According to DFT-PBEsol, PtPdNi2 (Cm) (no spin) has a mean density of states in a window of roughly ±0.2 eV centred on EF of 2.367 states/eV per atom and a Fermi velocity averaged over the Fermi surface of 1.902 10⁵ m/s.
At the rev-vdW-DF2 level, NbWMo₂S₈ (Pmm2, orthorhombic) (ε_[100] = +2.4%, uniaxial) shows a V/N of 18.4 Å^3/atom.